1. orthorhombic SiSn(100) slab in Pmm2, 10.7-Å-thick slab passivated with hydrogen: DFT (LDA) electron affinity 3.7 eV
2. AlGaO3, (100)-oriented film, around 12 Å in thickness, indices relative to the ordered structure's axes, outermost Al exchanged for In: r2SCAN+D3(BJ) electron affinity 3.9 eV
3. AsGa, (110)-oriented film, about 8 Å thick, with antimony in place of the outermost arsenic: HSE06@PBE electron affinity 3.6 eV
4. Zn5S3SeTe in Imm2, (100) surface, 3.9 Å film: DFT (LDA) electron affinity 3.4 eV
5. InGaO3 in R-3, (0001) surface, 4.7 Å film: PBE+D3 electron affinity 4.0 eV
6. hexagonal-diamond Ge in P63/mmc, (10-10) surface, 10.4 Å film, hydrogen-capped: DFT (PBEsol) electron affinity 3.6 eV
7. monoclinic AlAs2In2P(010) slab in Cm, film 4.1 angstroms in thickness: hybrid DFT (HSE06) electron affinity 3.4 eV
8. β-NOTa(001) slab, film 7.7 angstroms in thickness: PBE0@PBE electron affinity 4.2 eV
9. rhombohedral CsH2Rb(11-20) slab in R-3m, film 4.3 angstroms in thickness: PBE+D4 electron affinity 0.8 eV
10. rhombohedral Sb2Se3, ultrathin sheet, 2 layers thick: optB88-vdW electron affinity 5.1 eV [experiment: Sb2Se3 (Pnma): electron affinity = 4.15 eV]
11. orthorhombic SSeZn2(100) slab in Pmn21, film 5.8 angstroms in thickness: DFT (PBEsol) electron affinity 3.5 eV
12. 2H-S2Sn in P-3m1, ultrathin sheet, 2 layers thick: revPBE+D3(BJ) electron affinity 5.2 eV [experiment: S2Sn (P-3m1): electron affinity = 4.16 eV (single crystal, 300 K, slight surface contamination, possible band bending, XPS and IPES)]
13. monoclinic AlMo2N4W(010) slab in Cm, film 6.2 angstroms in thickness: DFT (r2SCAN) electron affinity 3.8 eV
14. BCT-OZn(110) slab, film 9.8 angstroms in thickness: DFT (PBEsol) electron affinity 4.8 eV [experiment: OZn (P63mc): electron affinity = 4.35 eV (approximate)]
15. wurtzite InN(10-10) slab, film 12.3 angstroms in thickness: PBE+D3 electron affinity 4.8 eV [experiment: InN (P63mc): electron affinity = 5.8 eV (approximate value)]
16. hexagonal C3Ga3Sc(11-20) slab in P-6m2, film 6.9 angstroms in thickness: r2SCAN+D3(BJ) electron affinity 3.3 eV
17. wurtzite AlAs(10-10) slab in P63mc, film 6.9 angstroms in thickness: DFT (PBEsol) electron affinity 3.9 eV [experiment: AlAs (F-43m): electron affinity = 3.5 eV (approximate value)]
18. Ga3P2As in I-4m2, (100) surface, 7.8 Å film: DFT (PBE) electron affinity 4.0 eV
19. alpha-quartz O2Si(0001) slab, film 9.1 angstroms in thickness: DFT (PBEsol) electron affinity 4.7 eV [experiment: O2Si (phase not stated): electron affinity = 0.9 eV]
20. ilmenite-type LiNbO3 in R-3, (0001) surface, 13.9 Å film: vdW-DF electron affinity 2.8 eV [experiment: LiNbO3 (R3c): electron affinity = 1.5 eV]
21. orthorhombic Al4GaP5(100) slab in Imm2, film 7.8 angstroms in thickness: HSE06@PBE electron affinity 4.0 eV
22. rhombohedral BiNaTe2(11-20) slab in R3m, film 5.2 angstroms in thickness: DFT (PBEsol) electron affinity 4.3 eV
23. trigonal F6HfLi2(11-20) slab in P-31m, film 5.0 angstroms in thickness: DFT (PBE) electron affinity 1.6 eV
24. trigonal Hg2SeTe(11-20) slab in P3m1, film 8.9 angstroms in thickness: PBE+D3(BJ) electron affinity 4.2 eV